Simulation summary

Nb2 Pd1 Ta8 (No. 12), -1.6% uniaxial strain along [010]
functional: DFT-r2SCAN
V/N: 17.7 Å^3/atom

Al1 Cu1 Ga1 Li1 Se4 (No. 5)
functional: DFT-HSE06
calculated energy gap: 1.99 eV

FeCoNi5 (Imm2)
functional: DFT-r2SCAN
calculated energy gap: 0.00 eV

C2 Sn2 Ti1 Zr3 (No. 156)
functional: DFT-HSE06
V/N: 17.1 Å^3/atom